Computed values

According to a collision-limit estimate on PBE0-D3(BJ), the gas-phase reaction [In(OEt)3]2 → 2 In(OEt)3 (remark: not checked against measurements) has a log₁₀ of the upper-bound high-pressure-limit rate coefficient in s⁻¹ at 200 °C of -3.4, a log₁₀ of the upper-bound high-pressure-limit rate coefficient in s⁻¹ at 300 °C of 0.9 and a log₁₀ of the upper-bound high-pressure-limit rate coefficient in s⁻¹ at 400 °C of 3.8.
According to transition-state theory on HSE06-D3(BJ)//r²SCAN+rVV10 with a ωB97M-V cluster correction, the etch step (*O)2SiCl2 + HCl(g) + H2O(g) → (*O)SiCl3 + *OH + H2O(g) (HCl breaking the Si-O back bond, with H2O as the proton's relay; once the site has reacted with 1 HCl) on OH-terminated amorphous SiO2 (4.1 OH nm⁻²) (cleavage of the 1.61 Å bond of the Si initially coordinated by O at 1.60 and 1.61 Å and Cl at 2.02 and 2.04 Å, cell area 1.45 nm²) (remark: r2SCAN+rVV10 missed its lab check on barriers; one patch of a glass that a learned potential made; one site of one small amorphous model; the products lie above the transition state; the surface is metastable, as it has a lower form) has a base-10 logarithm of the first-order rate constant in s⁻¹ for reaction of the adsorbed reactant at 25 °C of -5.9, a base-10 logarithm of the first-order rate constant in s⁻¹ for reaction of the adsorbed reactant at 250 °C of 1.6 and a base-10 logarithm of the first-order rate constant in s⁻¹ for reaction of the adsorbed reactant at 600 °C of 5.6.
According to rev-vdW-DF2, cleavage of hydrogen from surface-bound CH2NH2, with CHNH2 and H both staying adsorbed, on Al3Ta(110) terminated by aluminum has a carbon-hydrogen distance in the activated complex (bond being broken) of 1.69 Å, a magnitude of the imaginary vibrational wavenumber at the saddle point, slab kept rigid of 841 cm-1, a net Bader charge of the adsorbate at the transition state of -1.58 e and a ZPE correction to the forward barrier of -0.18 eV.
At the HSE06 level, beryllium incorporated on the carbon sublattice (Be_{C}) in 4H-silicon carbide (charge-state-specific ground-state geometry) (remark: the same atoms are lower as another defect; the spin is unsure; not checked against measurements) shows a hydrostatic strain-induced shift in formation energy for charge state q = 0 at ΔV/V = -1.5% of 200 meV, a hydrostatic strain-induced shift in formation energy for charge state q = 0 at ΔV/V = +1.5% of -199 meV, an E_form(ε_biax = -2%) − E_form(ε_biax = 0), (001) plane, q = 0 of 256 meV, an E_form(ε_biax = +2%) − E_form(ε_biax = 0), (001) plane, q = 0 of -320 meV, a formation enthalpy change of the defect in charge state 0 with uniaxial loading along [100] to -1% strain, preferred orientation of 50 meV and a formation enthalpy change of the defect in charge state 0 with uniaxial loading along [100] to +1% strain, preferred orientation of -64 meV.
At the r²SCAN on r²SCAN+rVV10 geometries level, intact adsorbed ZrCl4 on bare Cu(111) slab (adsorption density 1.14 nm⁻²) shows a work function after adsorption of 4.96 eV.
According to LAK on r²SCAN geometries, a Ga atom (with a share of the trapped electrons; neighbours O at 1.92, 1.93, 1.93 and 1.98 Å; nearest metal Ga at 2.78 Å; 1.87 Å from the defect) at an O vacancy (charge 0; the missing O was bonded to 1 In, 1 Ga and 2 Zn; nearest metals Zn at 1.8 Å, Ga at 1.9 Å, In at 2.0 Å, Zn at 2.5 Å and Zn at 3.7 Å) in non-crystalline InGaZnO4 formed by cooling at 270 kelvin per picosecond (remark: such values missed their lab check; a learned potential made the glass; the sign means little, as η is near 1) has a ⁷¹Ga quadrupole coupling constant (C_Q) of -13.6 MHz and an EFG asymmetry parameter η of 0.99.
According to rev-vdW-DF2//r²SCAN+rVV10, tricarbonyl(cycloheptatriene)molybdenum adsorbed on a full inhibitor layer of aniline (bound by aniline + OH* → C6H6N* + H2O; 4.5 per nm²), less one molecule per cell, on amorphous Al2O3 surface with an OH density of 7.2 nm⁻² (1.11 nm² periodic slab model) (remark: not checked against measurements; one patch of a glass that a learned potential made; the slab has a lower form) has a molecular E_ads, negative for exothermic adsorption of -0.61 eV.
At the scalar-relativistic PBE0 level, a neutral H atom interacting with a neutral Ga atom in vacuum (b = 0 trajectory on the lowest electronic state found, as a function of relative translational energy) (remark: not checked against measurements) shows a classical turning point at 1 eV of 1.099 Å, a classical turning point at 3 eV of 1.020 Å, a classical turning point at 10 eV of 0.859 Å, a classical turning point at 30 eV of 0.657 Å, a classical turning point at 100 eV of 0.4356 Å and a classical turning point at 300 eV of 0.2862 Å.
According to LDA, polar orthorhombic (Pca21) ZrO2 with Sr on 3.12% of the cation sites and compensating vacancies on 1.56% of the O sites ((001) film at +1% biaxial strain, one quasi-random Zr31SrO63 cell, uniform polarization reversal with the polar and spacer layers swapping roles) (remark: not checked against measurements) has an E_reversed − E_initial (dopants fixed in place) of 19.3 meV per formula unit and a P_sp (half the switching charge along c) of 48.8 μC cm⁻².
According to B2GP-PLYP-D3(BJ)//ωB97X-D3(BJ), gas-phase negative ion formation via e⁻ + RuH(PF3)2 → Ru(PF3)2⁻ + H (remark: not checked against measurements) has a thermochemical onset at 0 K of 0.61 eV.
According to PBEsol on HSE06 geometries, a complex of a substitutional germanium atom and an iron interstitial defect (Ge_{Si}–Fe_{i}) in silicon (Si) (charge +1, spin 3/2, about Cs symmetry, nucleus: Si with 4 Si at 2.33 to 2.35 Å, 4.8 Å from the atom with the most spin) has a net spin within the atom's Voronoi cell of 0.025 electrons.
At the r²SCAN on HSE06 geometries level, a complex of carbon incorporated on the silicon sublattice and carbon incorporated on the silicon sublattice (C_{Si}–C_{Si}) in β-silicon nitride (charge -1, spin 1/2, about C1 symmetry, nucleus: N with 1 C at 1.45 Å and 2 Si at 1.75 to 1.77 Å, 1.45 Å from the atom with the most spin) (remark: this charge is never the stable one) shows a ¹⁴N NQCC of -3.41 MHz and a net spin within the atom's Voronoi cell of 0.070 electrons.
According to HSE06, bromine diffusing interstitially in diamond (carbon) (path: the lowest for long-range travel, charge +1) has an activation energy for migration of 5.57 eV.
According to r²SCAN+rVV10//rev-vdW-DF2, gaseous ZrCl4 in the saturated vapor over solid ZrCl4 (chain structure, space group P2/c, 2 formula units per primitive cell) (remark: the same calculation in rev-vdW-DF2 missed its lab check on differences between like compounds; melting and decomposition are ignored) has a vapor mole fraction y_i at P_sat = 1 Torr of 1.
According to HSE06 on r²SCAN geometries, an O atom (neighbours Ga at 2.00 Å (which has 5 O), In at 2.15 Å (4 O), In at 2.28 Å (6 O), In at 2.41 Å (6 O); 3.18 Å from the defect) at an O vacancy (charge +1; the missing O was bonded to 2 In and 1 Ga; nearest metals In at 1.7 Å, In at 2.1 Å, Ga at 2.1 Å, Ga at 3.2 Å and Zn at 3.4 Å) in amorphous In-Ga-Zn oxide (In:Ga:Zn = 2:1:2) (remark: a learned potential made the glass; it may ionize in a larger cell; this form is never the stable one in HSE06) has a s-orbital spin population in the atom's PAW sphere of 0.007 electrons and a p-orbital spin population in the atom's PAW sphere of 0.061 electrons.
At the r²SCAN-D4//ωB97X-D3(BJ) level, the dissociative (e,2e) reaction of gas-phase BCl(AsH3) leading to neutral B(AsH3) and the Cl⁺ ion (remark: not checked against measurements; the neutral has a lower form) shows a thermochemical onset at 0 K of 17.88 eV.
At the transition-state theory on r²SCAN+rVV10 level, the reaction O-H* + HfCl4 → O-HfCl3* + HCl on wurtzite CoO(0001) with 5.7 bridging OH per nm² (a model of cobalt's native oxide) (1.40 nm² cell, gas at 10 Pa) (remark: this method missed its lab check on sticking probabilities; includes a rearrangement of the surface; other bonds change too; the products lie above the transition state; the saddle covers only an earlier part of the step; the saddle covers only part of the step; with estimated vibrations) shows an activation energy for reaction out of the adsorbed state from the Arrhenius equation at 250 °C of 0.52 eV, a log10(A / s⁻¹) for the reaction from the adsorbed state at 250 °C of 12.3 and a base-10 logarithm of the unimolecular rate constant from the adsorbed state in s⁻¹ at 250 °C of 7.3.
At the r²SCAN+rVV10 level, the reaction Hf(NMe2)4 → C8H23HfN4* + H* (by C-H scission; Hf(NMe2)4 = tetrakis(dimethylamido)hafnium) at a full inhibitor layer of benzaldehyde (bound by benzaldehyde → C7H5O* + ½ H2; 2.5 per nm²), less one molecule per cell, on Ru(0001) (clean surface) (1.57 nm² periodic slab model) (remark: not checked against measurements) shows a TS energy relative to separated reactants of -0.38 eV, an activation energy E_a referenced to the adsorbed state of 0.55 eV, an inhibitor-induced shift in transition-state energy (inhibited minus uninhibited surface, each at its best site) of 3.19 eV and an E(adsorbed products) − E(separated reactants) of -1.01 eV.
According to r²SCAN+rVV10, one NH3 molecule in fluorine-doped silicate glass (SiOF) with 7 at% F (Si36F8O68 supercell) (remark: not checked against measurements; the glass is a bond-switching model; in some cells a lower path may be missing) has a median of E_TS − E_gas for permeation over 5 cells (TS: highest point of the easiest path through the glass, gas: free-gas reference state) of 0.19 eV, a ZPE-corrected permeation barrier (highest point on the lowest-barrier path through the glass, relative to the free gas, median of 5 cells) of 0.31 eV, a diffusion energy barrier ΔE_diff (top of the easiest pathway through the glass, with the lowest-energy site as zero), median value for 5 cells of 0.72 eV and a diffusion activation barrier E_D with zero-point vibrational energy (deepest well to the highest point on the easiest path through the amorphous matrix, median for 5 cells) of 0.68 eV.
According to scalar-relativistic ωB97M-V, a neutral Si atom interacting with a neutral Ag atom in vacuum (lowest-energy electronic solution found, vs. two non-interacting atoms) (remark: not checked against measurements) has an interaction energy at a separation of 1.1 Å of 63.09 eV, an interaction energy at a separation of 1.2 Å of 39.47 eV, an interaction energy at a separation of 1.3 Å of 24.90 eV, an interaction energy at a separation of 1.4 Å of 15.67 eV, an interaction energy at a separation of 1.5 Å of 9.535 eV and an interaction energy at a separation of 1.6 Å of 5.481 eV.
At the r²SCAN-D4/SMD//B3LYP-D4 level, the aqueous oxidation of the Si-Si bond of Si(OH)-Si under the dimer of a nine-atom cage cut from Si(100) and capped with H (a cluster model of silicon) by H2O2 (with 3 extra water molecules treated explicitly, 1 mol L⁻¹ etchant, oxidation via a multistep mechanism) (remark: this method missed its lab check) shows a free energy of the pre-reaction complex with respect to the isolated reactants at 25 °C of 17.0 kJ mol⁻¹, a Gibbs free energy difference ΔG at 25 °C of transition state 1 (Si-O formation accompanied by H transfer) with respect to the sum of the isolated reactants of 60.6 kJ mol⁻¹, a Gibbs free energy of the intermediate (adduct) relative to the separated reactants at 25 °C of 56.6 kJ mol⁻¹, a Gibbs free energy change from the free reactants to the second transition state (Si–O bond forms as the Si–Si and O–O bonds break, with 3 hydrogen transfers) at 25 °C of 52.4 kJ mol⁻¹ and a Gibbs free energy change from the separated reactants to the product complex at 25 °C of -483.1 kJ mol⁻¹.
At the r²SCAN level, an O atom (bonded to 1 In, 2 Ga and 1 Zn; 3.34 Å from the defect) at interstitial H (charge -1; as H on metal; nearest metals Ga at 1.7 Å, Ga at 1.7 Å, Ga at 2.8 Å, Ga at 3.1 Å and Zn at 3.3 Å) in amorphous In-Ga-Zn oxide (In:Ga:Zn = 2:1:1) (remark: not checked against measurements; a learned potential made the glass; usually not the lowest form at this charge; without the cell's charged background, about 0.2 eV higher per unit of positive charge; with the core hole its sign may differ) shows a ΔE_B(O 1s, initial state) with respect to the pristine-film O average of 0.62 eV and an initial-state O 1s core-level binding energy shift relative to the same atom in the defect-free structure of 0.11 eV.
According to r²SCAN + Landauer transport, the Σ13 (510)[001] symmetric tilt grain boundary in rock-salt TiN (remark: this method missed its lab check on pure metals' clean boundaries; may not be converged) has a RA of 2.01 fΩ m², a mean electron reflectance of 69.9 % and a Landauer–Büttiker conductance per unit area of 0.3472 ×10¹⁵ S/m².
At the RPBE level, a pseudomorphic Co overlayer on Mo(100) (remark: the same calculation in r2SCAN+rVV10 missed its lab check on wetting) shows an incremental formation energy per atom of layer 1 vs. unstrained bulk metal (negative values indicate wetting) of -0.25 eV, a layer 2 addition energy per atom, relative to the equilibrium bulk metal of 0.13 eV, a layer 3 addition energy per atom, relative to the equilibrium bulk metal of 0.23 eV, an excess surface energy of the monolayer-covered substrate over the bare substrate, bulk-metal reference of -0.40 J/m², a per-atom atomization energy of the first adsorbed monolayer, to free atoms and the bare substrate of 4.60 eV and a first-monolayer subsurface energy relative to the surface overlayer, per atom (negative if burial is favoured) of 0.60 eV.
At the transition-state theory on optB88-vdW//r²SCAN+rVV10 level, tricarbonyl(cycloheptatriene)molybdenum adsorbed on a full inhibitor layer of (dimethylamino)trimethylsilane (bound by SiMe3(NMe2) → SiC5H14N* + ½ H2; 2.0 per nm²), less one molecule per cell, on Mo(110) (clean surface) (1.54 nm² periodic slab model) (remark: not checked against measurements; the adsorbed molecule has taken so much charge that it has all but reacted; with estimated vibrations) shows an activation energy of non-dissociative desorption at 250 °C (Arrhenius) of 5.11 eV, a log10 k_des (k_des in s⁻¹) for desorption of the intact molecule at 150 °C of -39.5, a log10 k_des (k_des in s⁻¹) for desorption of the intact molecule at 250 °C of -27.9 and a log10 k_des (k_des in s⁻¹) for desorption of the intact molecule at 350 °C of -20.0.
According to rev-vdW-DF2, OH adlayer on Si-terminated CoSi2(111) (periodic surface cell of 1.12 square nanometres) has a φ (coverage 0.9 nm⁻²) of 5.08 eV and a q_Bader per adsorbate (average, 0.9 nm⁻²) of -0.79 e.
At the r²SCAN+rVV10 level, wz-AlN with a cation-site Gd concentration of 8.33% ((0001) thin film under 0% biaxial strain, one quasirandom Al44Gd4N48 supercell, monodomain state) (remark: not checked against measurements) shows a second-order elastic constant C11 of 354 GPa, a second-order elastic constant C12 of 140 GPa, a second-order elastic constant C13 of 114 GPa, a second-order elastic constant C33 of 334 GPa and a second-order elastic constant C44 of 107 GPa.
At the r²SCAN-D4//rev-vdW-DF2 level, Cr(C5H7O2)3(cr) (molecular solid, space group: P21/c, formula units per primitive cell: 4) (remark: the same calculation in rev-vdW-DF2 missed its lab check on differences between like compounds) shows a sublimation energy at 0 K without ZPE of 136.0 kJ mol⁻¹, a sublimation enthalpy ΔH_sub at 298 K of 131.0 kJ mol⁻¹ and a static sublimation energy (D4 dispersion term only) of 82.2 kJ mol⁻¹.
According to LAK, ZrPtGa (P-62c) (r2SCAN structure) has a (ρ₀λ)_a, constant mean free path of 87.1 ×10⁻¹⁶ Ω m², a c-axis ρ₀λ figure of merit in the constant-mean-free-path approximation of 18.8 ×10⁻¹⁶ Ω m² and a product of bulk resistivity and electron mean free path ρ_0λ (constant λ, conductivity averaged over directions) of 39.4 ×10⁻¹⁶ Ω m².
According to one-shot HSE06 on r²SCAN+rVV10 orbitals and geometries, an isolated slab with 10 metal-atom layers built from bulk P21/c Hf0.5Zr0.5O2 in the (-111) orientation (alternating Hf and Zr planes, bare surfaces) (remark: this method missed its lab check; the k-mesh can miss a band edge) has a bulk-based ionization potential (IP) of the surface with higher E_vac of 7.98 eV and a bulk-based ionization potential (IP) of the surface with lower E_vac of 7.93 eV.
According to r²SCAN with semicore states, a Ga atom (bonded to 5 O at 1.93 to 2.00 Å) in amorphous In-Ga oxide (In:Ga = 2:1) (defect-free, quenched sample 2) (remark: such values missed their lab check; a learned potential made the glass) has a ⁷¹Ga quadrupole coupling constant (C_Q) of 16.8 MHz.
According to HSE06 + Boltzmann transport with a constant mean free path, Au1 La1 (#62) (r²SCAN geometry, b < c < a setting) (remark: the same calculation in r2SCAN missed its lab check) has a 295 K Hall concentration (unsigned, from the mean Hall coefficient) of 1.55 ×10²² cm⁻³ and a Hall mobility at 295 K normalized to a 1 nm mean free path of 1.48 cm² V⁻¹ s⁻¹.